LDA predicts that the (101) surface of CoNiSi4 [P4/mmm] (6.2 Å film) (remark: doubtful: it includes the strain energy of another functional's geometry) has a surface energy of 1.57 J/m^2.
r2SCAN gives the (010) surface of Y2Al3SnSi [Cm] (10.3 Å film) (remark: doubtful: it includes the strain energy of another functional's geometry) a surface energy of 1.12 J/m^2.